DFT results

amorphous In-Ga-Zn oxide (In:Ga:Zn = 3:1:1), Ga atom (bonded to 4 O; 2.37 Å from the defect) at interstitial H (charge -1; as a hydroxyl; nearest metals Ga at 2.4 Å, Zn at 2.7 Å, Ga at 2.8 Å, Zn at 2.8 Å and Zn at 3.0 Å) by DFT (r2SCAN) (remark: such values missed their lab check; a learned potential made the glass; it may ionize in a larger cell; metals trap two of the electrons, and in HSE06 such forms are almost never as stable as charge +1; includes a lasting rearrangement of the glass) => C_Q (e²qQ/h) of ⁷¹Ga 17.9 MHz, quadrupole asymmetry parameter η 0.28
hydrogenated amorphous silicon carbonitride (SiCN:H) with 39% H (modelled as Si36N22C28H54), reaction Si-N + HCl → Si-Cl + H-N of one molecule with one Si-N bond, at one 1.77 Å bond picked as typical, with the attacked Si bonded to 1 N and 3 C, and the leaving N to 3 Si at angles of 113° and 119° to the bond, at the transition state by r2SCAN+rVV10 (remark: the glass is a bond-switching model; the highest of 2 saddles) => Si–N distance (attacked atom to leaving atom) 2.45 Å, distance between the attacked Si and the Cl of the molecule 2.53 Å, distance d(Cl–H) between the molecule's Cl and the H being transferred 1.94 Å, interatomic distance between the departing N and the migrating H 1.04 Å
gas-phase reaction SiMe2 → SiMe + Me by a collision-limit estimate on PBE0-D3(BJ) (remark: not checked against measurements) => log₁₀ of the upper-bound high-pressure-limit rate coefficient in s⁻¹ at 200 °C -15.8, log₁₀ of the upper-bound high-pressure-limit rate coefficient in s⁻¹ at 300 °C -10.0, log₁₀ of the upper-bound high-pressure-limit rate coefficient in s⁻¹ at 400 °C -5.9
rhombohedral indium gallium zinc oxide (ZnInGaO<sub>4</sub>) in R3m, substitutional B on the In site by hybrid DFT (HSE06) (remark: a further charge may be stable) => lowest value of q among the stable charge states 0.00 e